Simulation summary

Compound & Symmetry & System & Theory & Remark & Result & observed \\
\hline
Tl3InGa2C3 & P-62m & - & DFT (PBEsol) & - & frequency of the lowest Γ-point optical mode (negative values denote imaginary frequencies) -36.41 1/cm & - \\
MgSiO$_3$ (magnesium metasilicate) & C2/m & (100) slab, film thickness 18.8 Å & HSE06@PBE & - & calculated minimum direct band gap 6.413 eV & bulk MgSiO3 (enstatite, Pbca): band gap 8.8 eV (300 K, normal-incidence specular reflectance) \\
MoSTe & P3m1 & 2D form, number of layers: 4 & DFT-LDA & doubtful & density of states N(E) averaged over approximately E$_F$ ± 0.2 eV 0.088 states/eV per atom & - \\
Cu$_2$NiSn intermetallic & P2$_1$/m & (010) slab, film thickness 8.6 Å & DFT (PBEsol) & - & ⟨d$_{NN}$⟩ 2.551 Å; height difference between the highest and lowest nuclei in the film 6.873 Å; shortest nearest-neighbor distance 2.529 Å & - \\
AlBAsSb & R3m & (11-20) surface, 5.8 Å film & WC & - & electron affinity χ 3.95 eV & - \\
FePtNi intermetallic & P1 & - & r2SCAN meta-GGA & - & total magnetic moment per atom 1.42 μ_B/atom & - \\
MgZnO2 & I41/amd & (001) surface, 8.6 Å film & SevenNet-0 (machine-learned potential) & - & surface formation energy 0.69 J/m² & - \\
gamma-phosphorus(V) nitride & Imm2 & (100) slab, film thickness 3.9 Å & WC & - & ionization potential 4.85 eV & - \\
A7 elemental antimony & - & neutral monovacancy (VSb), 32-atom supercell, elemental reference states & PET-OMat-S (machine-learned potential) & - & defect formation enthalpy ΔH$_f$ 1.38 eV & Sb (rhombohedral, R-3m): vacancy formation energy 1.4 eV \\
Hf3ZrPt4Ge4 & P-43m & - & DFT (PBE) & doubtful: it includes the strain energy of another functional's geometry & ΔE$_f$ -0.94 eV atom⁻¹ & - \\
rock-salt VC & Fm-3m & neutral O interstitial, 32-atom cell, C-rich & DFT (PBE) & doubtful: it includes the strain energy of another functional's geometry & defect formation enthalpy ΔH$_f$ 3.25 eV & - \\
chromium titanium hafnium nitride CrTiHfN$_3$ & I4mm & - & MACE-MPA-0 (machine-learned potential) & - & Hill-averaged shear modulus G$_H$ 98.73 GPa; Young's modulus E in the Hill approximation 258.3 GPa; elastic stiffness coefficient c$_{11}$ 378.1 GPa; elastic stiffness coefficient c$_{12}$ 176.4 GPa; elastic stiffness coefficient c$_{13}$ 126.0 GPa; elastic stiffness coefficient c$_{33}$ 405.0 GPa & - \\
zinc-blende GaSb & F-43m & (110) surface, 4.3 Å film & WC & - & ionization potential 4.82 eV & ionisation energy 4.76 eV (single crystal, (110) face, photoelectric threshold) \\
scandium yttrium oxide ScYO$_3$ & R3c & neutral Sc on the Y site (ScY), cell size N$_{atoms}$ = 30 & HSEsol & - & calculated largest spacing between adjacent energy levels near the Fermi level 6.071 eV; calculated energy of the lowest unoccupied state relative to the highest occupied state 6.071 eV & ScYO3 (amorphous): band gap 6.0 eV (film) \\
CdHg2Te3 & P3m1 & I substituting for Te (next to 4 Hg), 1 in 12 & DFT-LDA & doubtful: it includes the strain energy of another functional's geometry & substitution energy E$_{sub}$ -0.01 eV & - \\
Heusler Ru$_2$SnTi & - & - & r2SCAN meta-GGA & - & ΔE$_f$ -0.65 eV atom⁻¹ & - \\
CdCl$_2$ (cadmium(II) chloride) & R$\bar{3}$m & 2D form, 1 monolayer & r2SCAN+D3(BJ) & - & cleaving energy 0.19 J/m² & - \\
gallium aluminum nitride Ga$_2$AlN$_3$ & Imm2 & (010) slab, film thickness 19.1 Å & HSE06@PBE & - & electron affinity χ 3.49 eV & - \\
silver selenide AgSe & - & (110)-oriented film, ca. 10 Å thick, outermost selenium exchanged for bromine & DFT (PBE) & - & calculated electronic band gap 0.00 eV & - \\
cesium potassium selenide CsKSe & F$\bar{4}$3m & (110) slab, film thickness 8.5 Å & WC & doubtful: it includes the strain energy of another functional's geometry & surface formation energy 0.20 J/m² & - \\
2H-gallium(III) arsenide & - & (10$\bar{1}$0) slab, film thickness 13.8 Å & PBE0@PBE & - & ionization potential 5.57 eV & GaAs (F-43m): ionisation energy 5.47 eV (vacuum-cleaved surface) \\
ordered Hf$_{0.25}$Zr$_{0.5}$Ti$_{0.25}$O$_2$ & I$\bar{4}$ & neutral vacancy on the Ti sublattice (VTi), 48-atom supercell, elemental reference states & r2SCAN meta-GGA & - & defect formation enthalpy ΔH$_f$ 15.69 eV & - \\
orthorhombic MgGeN2 & Pna21 & - & DFT-LDA & - & volume per atom 11.5 Å³ per atom & - \\
PtAuSn8 & C222 & - & optB86b-vdW & doubtful: it includes the strain energy of another functional's geometry & ΔE$_f$ -0.22 eV atom⁻¹ & - \\
indium gallium aluminum phosphide In$_3$Ga$_2$AlP$_6$ & P3m1 & neutral interstitial Ga (Ga$_{\mathrm{i}}$), cell size N$_{atoms}$ = 36 & DFT (PBE) & doubtful & net spin magnetic moment per cell 0.000 μ_B; maximum atom-resolved spin moment 0.000 μ_B & - \\
L12 Ni3Fe & Pm-3m & - & DFT (PBEsol) & - & unit-cell parameter a 3.487 Å & a = 3.54 Å (L1_2) \\
ordered Ga$_{0.5}$Al$_{0.5}$P & P$\bar{4}$m2 & (100) slab, film thickness 5.8 Å & HSE06@PBE & - & electron affinity χ 4.85 eV & - \\
In2GaSbAs2 & P3m1 & neutral As-on-Sb antisite, 24-atom cell & HSE06 hybrid DFT & - & calculated energy of the lowest unoccupied state relative to the highest occupied state 0.115 eV & - \\
InGaZnO4 & R3m & Bi substituting for Zn, 1 in 4 & DFT (PBEsol) & - & substitution energy E$_{sub}$ 2.56 eV & - \\
YVO$_4$ (yttrium vanadate) & I4$_1$/amd & (110) slab, film thickness 7.5 Å & LDA+U & doubtful: it includes the strain energy of another functional's geometry & surface formation energy 1.07 J/m² & - \\
α-cristobalite-like carbon dioxide & - & (101) slab, film thickness 9.9 Å & DFT-LDA & - & calculated minimum direct band gap 4.664 eV & - \\
As$_2$In$_3$Sb & P3m1 & neutral vacancy on the Sb sublattice (VSb), cell size N$_{atoms}$ = 24 & DFT (PBE) & doubtful & net spin magnetic moment per cell 0.447 μ_B; maximum atom-resolved spin moment 0.087 μ_B & - \\